Calculated properties

DFT-HSE06 gives a Ge vacancy near the GeO$_{2}$/Ge(001) interface (7.9 Å into the Ge from interface 1, at a site bonded to 4 Ge) (remark: one site in one model; one charge is only metastable; not converged with the cell's size; this method missed its lab check) an energy of the +1/0 charge transition level above the valence-band maximum of germanium of -0.36 eV, a trap depth below the Ge conduction band, +1/0 transition of 1.02 eV, a thermodynamic transition level ε(+1/0) relative to the valence band maximum of amorphous GeO$_{2}$ of 3.17 eV, a trap level (+1/0) below E$_{C}$ of a-GeO$_{2}$ of 2.02 eV, an energy of the -2/-3 charge transition level above the valence-band maximum of germanium of 0.69 eV and a trap depth below the Ge conduction band, -2/-3 transition of -0.02 eV.